First-principles data

DD-r2SCANH with spin-orbit coupling predicts that Na4CdOF4 (I4/mmm) has a calculated band-gap energy of 4.46 eV.

r2SCAN+rVV10 predicts that FeScAlCrTe6 (P21/m) has a net magnetic moment μ of 0.00 μ_B/atom.